| crystal | system | method | remark | C_Q(¹⁷O) [MHz] | EFG asymmetry parameter η |
|---|---|---|---|---|---|
| amorphous InGaZnO4 | O atom (bonded to 1 In, 1 Ga and 2 Zn; 2.58 Å from the defect) at an O vacancy holding two H (charge 0; as two H on metals; the missing O was bonded to 3 In and 1 Zn; nearest metals Zn at 1.9 Å, In at 2.2 Å, In at 2.2 Å, In at 2.3 Å and Zn at 3.0 Å) | DFT-r2SCAN | such values missed their lab check; a learned potential made the glass | 3.61 | 0.21 |